Calculated properties

[DFT-r2SCAN] Sn3In2Ni6Sb (Pmm2, no. 25): formation energy = -0.2 eV per atom
[DFT (LDA)] In2SrO4 (P21/m, no. 11) (remark: doubtful: it includes the strain energy of another functional's geometry): formation energy = -2.4 eV per atom
[DFT (LDA)] ZnAuMgBa (R3m, no. 160) (remark: doubtful: it includes the strain energy of another functional's geometry): formation energy = -0.4 eV per atom
[MS0] TaAsTe (Immm, no. 71) (remark: doubtful: it includes the strain energy of another functional's geometry): formation energy = -0.3 eV per atom
[BEEF-vdW] InAl2GaMg2O8 (Cm, no. 8) (remark: doubtful: it includes the strain energy of another functional's geometry): formation energy = -2.5 eV per atom
[DFT-HSE06] Zn6AuMn (P4/mmm, no. 123): formation energy = -0.1 eV per atom
[DFT-HSE06] K2CsOCl (P4/mbm, no. 127): formation energy = -1.4 eV per atom
[DFT (LDA)] ordered SnTe0.75Se0.25 (Pm-3m, no. 221): formation energy = -0.3 eV per atom
[DFT-PBEsol] W5Nb2Ta2 (Immm, no. 71): formation energy = -0.1 eV per atom
[SevenNet-l3i5 (machine-learned potential)] VZr3Te8 (R-3m, no. 166), atomically thin sheet, layer number N = 1 (remark: doubtful: it includes the strain energy of another functional's geometry): formation energy = -0.7 eV per atom
[DFT-r2SCAN] CdPb2SSe2 (I4mm, no. 107): formation energy = -0.7 eV per atom
[DFT-r2SCAN] Ta2W3S8Se2 (Cm) (remark: doubtful: it includes the strain energy of another functional's geometry): formation energy = -1.0 eV per atom
[WC] HfMg2GeO6 (R3, no. 146) (remark: doubtful: it includes the strain energy of another functional's geometry): formation energy = -2.7 eV per atom
[DFT-HSE06] K2NaCdF6 (I4/m) (remark: doubtful: it includes the strain energy of another functional's geometry): formation energy = -2.3 eV per atom
[DFT-r2SCAN] NiCo2Ru3WTi (I212121, no. 24): formation energy = -0.1 eV per atom
[DFT (LDA)] MoTa3C4 (Pm-3m, no. 221): formation energy = -0.5 eV per atom